DFT results

[HSE06] trigonal Be2Zn4SSe5 [P3m1], neutral V(S), calculated in a cell of 48 atoms: mean outward shift of the defect site's first shell of neighbours = -0.136 Å, largest shift of a host atom = 0.898 Å
[r2SCAN] YSeF [P4/nmm], neutral F vacancy, 24-atom cell: mean outward shift of the defect site's first shell of neighbours = 0.025 Å, largest shift of a host atom = 0.059 Å
[r2SCAN] rhombohedral Cu4GaP10 [R3m], neutral V(P) (site 2 of 4), calculated in a cell of 30 atoms: mean outward shift of the defect site's first shell of neighbours = 0.003 Å, largest shift of a host atom = 0.557 Å
[PBEsol] PtNi6Ge [P-6m2], neutral Pt-on-Ni antisite (site 1 of 2), 24-atom cell: mean outward shift of the defect site's first shell of neighbours = 0.046 Å, largest shift of a host atom = 0.070 Å
[r2SCAN] tetragonal CrFeNi6 [P4/mmm], neutral Fe(Cr), calculated in a cell of 32 atoms: mean outward shift of the defect site's first shell of neighbours = -0.018 Å, largest shift of a host atom = 0.019 Å
[r2SCAN] triclinic In4As3Sb [P1], neutral As(Sb), calculated in a cell of 32 atoms: mean outward shift of the defect site's first shell of neighbours = -0.138 Å, largest shift of a host atom = 0.144 Å
[r2SCAN] tetragonal V5B2P [I4/mcm], neutral Vac(P), calculated in a cell of 32 atoms: mean outward shift of the defect site's first shell of neighbours = -0.013 Å, largest shift of a host atom = 0.065 Å
[PBEsol] Tl2PdCuF6 [I4/mmm], neutral F vacancy, 30-atom cell: mean outward shift of the defect site's first shell of neighbours = -0.085 Å, largest shift of a host atom = 0.166 Å
[r2SCAN] trigonal Ba3ScPb2O9 [P-3m1], neutral V(Pb), calculated in a cell of 30 atoms (remark: doubtful: the cell, or its vacuum, may be too small for this result): mean outward shift of the defect site's first shell of neighbours = 0.186 Å, largest shift of a host atom = 0.706 Å
[r2SCAN] trigonal In4Al2P3As3 [P3m1], neutral P(Al) (site 1 of 2), calculated in a cell of 48 atoms: mean outward shift of the defect site's first shell of neighbours = 0.029 Å, largest shift of a host atom = 0.093 Å
[r2SCAN] CaAuBi [R-3m], neutral Au-on-Bi antisite, 24-atom cell: mean outward shift of the defect site's first shell of neighbours = 0.000 Å, largest shift of a host atom = 0.063 Å
[r2SCAN] rhombohedral Ba3SeO6 [R-3], neutral V(Ba) (9-fold site), calculated in a cell of 30 atoms: mean outward shift of the defect site's first shell of neighbours = 0.061 Å, largest shift of a host atom = 0.214 Å
[r2SCAN] Mg5Pt4Zn4 [P-1], neutral Pt-on-Zn antisite, 26-atom cell: mean outward shift of the defect site's first shell of neighbours = -0.008 Å, largest shift of a host atom = 0.216 Å
[r2SCAN] orthorhombic BaAg2AlSe4 [I222], neutral Ag(Al), calculated in a cell of 32 atoms: mean outward shift of the defect site's first shell of neighbours = 0.196 Å, largest shift of a host atom = 0.507 Å
[PBEsol] monoclinic Mg2RuCoSb2 [C2/c], neutral Mg(Co), calculated in a cell of 24 atoms: mean outward shift of the defect site's first shell of neighbours = 0.080 Å, largest shift of a host atom = 0.192 Å
[r2SCAN] tetragonal Fe4TiSi3 [P4/mmm], neutral V(Si) (site 3 of 3), calculated in a cell of 32 atoms: mean outward shift of the defect site's first shell of neighbours = 0.018 Å, largest shift of a host atom = 0.071 Å